DFT results

crystal & case & theory & remark & harmonic frequency ω [cm-1] \\
\hline
low-cristobalite SiO2(101) (single-silanol coverage: 4.9 nm⁻²) & loss peak (mostly the antisymmetric Si-O stretch of O bonded to two Si) in the infrared difference spectrum (after less before, reacting groups only, field normal to the surface, 20 cm-1 line width) of the step O-SiMe3* + AlMe2(OiPr) → O-AlMe(OiPr)* + SiMe4 (earlier: SiMe3(NMe2) binds at O-H and loses NMe2 as HNMe2), 1.6 nm² cell & r2SCAN+rVV10 & such values missed their lab check in r2SCAN+rVV10; the product may have lower forms & 1085 \\